β-Si<sub>3</sub>N<sub>4</sub>(0001) with NH<sub>2</sub> and NH coverages of 6.0 and 6.0 nm⁻², band of the skeletal bend at C bonded to three C and N (mixed with the skeletal bend at Mo bonded to four N; rock of CH3 bonded to C; one mode per cell) at the reacting site after the step N-H* + Mo(NtBu)2(NMe2)2 → N-Mo(NtBu)2(NMe2)* + HNMe2, slab model with a cell area of 1.5 nm² by rev-vdW-DF2 (remark: not checked against measurements; the product may have lower forms) => IR band intensity per simulation cell (electric field along the surface normal) 0.5 km/mol
Si(100)-(2×1), with one NH2 and one H on each dimer, and every NH2 on the same side of the row, band of the scissor of NH2 bonded to Si (2 modes per cell) at the reacting site after the step N-H* + SiMe3(NMe2) → N-SiMe3* + HNMe2, 1.2 nm² cell by rev-vdW-DF2 (remark: not checked against measurements; the product may have lower forms) => IR band intensity per simulation cell (electric field along the surface normal) 8.2 km/mol
Ge(100)-(2×1), with one SH and one H on each dimer, and every SH on the same side of the row, band of the antisymmetric C-H stretch of CH3 bonded to Si (6 modes per cell) at the reacting site after the step S-H* + SiMe3(NMe2) → S-SiMe3* + HNMe2, 1.3 nm² cell by rev-vdW-DF2 (remark: not checked against measurements; the product may have lower forms) => IR band intensity per simulation cell (electric field along the surface normal) 13 km/mol
Ru(0001) with no preadsorbed species, band of the antisymmetric deformation of CH3 bonded to N (the lower in wavenumber of 2 such; 2 modes per cell) at the reacting site before the step SiMe3* → SiMe2* + Me* (earlier: SiMe3(NMe2) dissociates at its bond to NMe2), slab model with a cell area of 1.0 nm² by rev-vdW-DF2 (remark: not checked against measurements) => IR band intensity per simulation cell (electric field along the surface normal) 0.0 km/mol
amorphous InGaZnO<sub>4</sub> surface model (OH coverage = 6.9 nm⁻²), band of the Ga-O stretch of OH bonded to Ga (mixed with the motion of the slab's own bonds; the higher in wavenumber of 2 such; one mode per cell) at the reacting site after the step O-H* + AlMe3 → O-AlMe2* + CH4, slab model with a cell area of 1.2 nm² by PBEsol (remark: not checked against measurements; one small patch, and a learned potential made the glass; the product may have lower forms) => IR band intensity per simulation cell (electric field along the surface normal) 6.0 km/mol
Mo(110) with no preadsorbed species, band of the Ti-Cl stretch of Cl bonded to Mo and Ti (one mode per cell) at the reacting site after the step TiCl3* → TiCl2* + Cl* (earlier: TiCl4 dissociates at its bond to Cl), slab model with a cell area of 1.1 nm² by rev-vdW-DF2 (remark: not checked against measurements; the product may have lower forms) => IR band intensity per simulation cell (electric field along the surface normal) 1.7 km/mol
bare GaN(10-10), band of the torsion of CH3 bonded to N (one mode per cell) at the reacting site after the step Hf(NMe2)4 → Hf(NMe2)3* + NMe2*, 1.0 nm² cell by PBEsol (remark: not checked against measurements; the product may have lower forms; rough, from few k-points) => sum of the two in-plane components of the infrared intensity per cell 20 km/mol
hydroxylated hexagonal La2O3(0001), with 10.0 OH per nm², band of the antisymmetric C-H stretch of CH3 bonded to Si (6 modes per cell) at the reacting site after the step O-H* + SiMe3(NMe2) → O-SiMe3* + HNMe2, 1.2 nm² cell by r2SCAN+rVV10 (remark: not checked against measurements; one of several forms of this termination; the product may have lower forms) => IR band intensity per simulation cell (electric field along the surface normal) 33 km/mol